We ran r2SCAN+D3(BJ) on the (010) surface of GeSn2N4 (space group P21/m) (8.3 Å film) and found that its ionisation energy is 5.9 eV.
When a F dopant on an O site (F_O) (site 3 of 3) in Mg4ZnO5 (space group R-3m) (1/20 substitution) is calculated with PBEsol (remark: doubtful), the net magnetic moment of the simulation cell (spin only) is 0.125 μ_B and the maximum local spin moment is 0.010 μ_B.
When a freestanding sheet of Sr2CuO2I2 (space group I4/mmm) (1-layer slab) is calculated with PBE+D3(BJ) (remark: doubtful), the near-Fermi-level density of states (DOS, window half-width ≈ 0.2 eV) is 0.141 states/eV per atom.
When tetragonal indium(II) telluride (101) (thickness t = 8.3 Å) is calculated with PBE, the mean distance to the closest neighbouring atom is 2.899 Å, the geometric slab thickness excluding atomic radii is 6.531 Å and the minimum interatomic distance is 2.679 Å.
When Ge2CSi5 (space group Pm) is calculated with PBEsol, the average volume per atom is 18 Å3/atom.
When the (11-20) surface of AuInSeTe (space group R3m) (9.1 Å film) is calculated with PBE, the electron affinity is 4.5 eV.
When WNbSi4 (001) (space group I4_1/amd) (thickness t = 12.0 Å) is calculated with r²SCAN, the work function φ is 4.3 eV.
When NaLiS2 (010) (space group C2/m) (thickness t = 11.4 Å) is calculated with HSE06@PBE, the ionisation energy is 5.4 eV.
When a Mn dopant on a Li site (Mn_Li) in LiRuGa4 (space group P4/mmm) (1/4 substitution) is calculated with PBE, the a is 4.392 Å, the c-axis length is 5.383 Å, the average distance from the dopant site to its 10 nearest neighbors is 2.595 Å and the per-atom volume change ΔV/V_0 is -1.039 %.
We ran LDA on the (010) surface of AlGaAs2 (space group Cm) (4.0 Å film) and found that its electron affinity is 4.0 eV.
We ran PBE on BaSr3O2I4 (space group Cm) and found that its electron effective mass m* is 0.31 m0.
When Na2Li2TaNb3O12 (space group R3) is calculated with r2SCAN+D3(BJ), the electron effective mass m* is 1.48 m0.